At the PBEsol on HSE06 geometries level, Mn substituting for Ga (Mn<sub>Ga</sub>) in GaN (gallium nitride) (charge +2, spin 1, about C3v symmetry, nucleus: Ga with 4 N at 1.94 to 1.96 Å, 5.53 Å from the atom with the most spin, mean of 3 alike) shows a ⁶⁹Ga quadrupole coupling constant of 5.64 MHz and a local spin population from Voronoi analysis of 0.001 electrons.